Computed values

r2SCAN meta-GGA run on cubic yttrium(III) oxide, temperature: 300 finished: phonon thermal conductivity κph in the direction where it is highest, from the Boltzmann equation with r2SCAN at 300 K = 13.24 W m-1 K-1, isotropic average of the lattice thermal conductivity tensor at 300 K without isotopic disorder (phonon Boltzmann equation, r2SCAN meta-GGA) = 13.32 W m-1 K-1, fractional four-phonon contribution to the inverse lifetime of heat-carrying phonons at 300 K from Boltzmann transport theory at the r2SCAN level = 2 %, phonon mean free path at which the normalized cumulative κL reaches 0.5 (BTE with r2SCAN, T = 300 K) = 129.5 nm